Computed values

| Crystal | Symmetry | Case | Functional | Remark | Result |
|---|---|---|---|---|---|
| fluorinated m-HfO<sub>2</sub>(-111) at a coverage of 18.3 F atoms nm⁻² | - | surface F atom (bonded to Hf; 0.5 Å below the adsorbate-free surface's top heavy atom) beside intact adsorbed BuSH, 0.76 nm⁻² coverage | r2SCAN on r2SCAN+rVV10 geometries | the surface is metastable, as it has a lower form; a bond of the surface opens | net Bader charge of the fluorine atom in the ground state -0.68 e; net Bader charge of the core-ionized fluorine atom, core-hole charge included 0.04 e |
| hexagonal TiB<sub>2</sub> | P6/mmm | F at a vacancy trap on the B sublattice, F adjacent to 3 Ti and 4 B | DFT (r2SCAN) | - | Bader charge on F -0.82 e; F Bader volume 7.6 Å^3 |
| hydroxylated rutile SnO<sub>2</sub>(110) with 4.7 terminal and 4.7 bridging OH per nm² | - | F atom (in F5W; bonded to W) of the adsorbed product of the step O-H* + WF6 → O-WF5* + HF, 0.78 nm⁻² coverage | r2SCAN on r2SCAN+rVV10 geometries | the product may have lower forms; less sure, as electrons probably drifted into a level that the hole pulls down | net Bader charge of the core-ionized fluorine atom, core-hole charge included 0.06 e; Bader electrons gained by the adsorbate upon core-hole creation (overestimates the charge transfer) 0.28 |
| bare rutile TiO2(110) | - | F atom (in C5HF6O2; bonded to C; one of 6 alike) of reacted hexafluoroacetylacetone (enol) (split into C5HF6O2 (on Ti) and H (on O)), coverage 0.87 per nm² | r2SCAN on r2SCAN+rVV10 geometries | other products may be lower | net Bader charge of the fluorine atom in the ground state -0.65 e; net Bader charge of the core-ionized fluorine atom, core-hole charge included 0.08 e; Bader electrons gained by the adsorbate upon core-hole creation (overestimates the charge transfer) 0.13; range (max − min) of F 1s shifts over like atoms in the initial-state approximation 0.09 eV |